DFT results

GGA-PBEsol run on ordered Ca3Sn0.25Si0.75O (Im-3m, No. 229) (remark: doubtful: the cell and its end members may not have kept one structure) finished: ΔH_mix relative to Ca3SnO (Pm-3m) and Ca3SiO (Pm-3m) = 2.312 meV per atom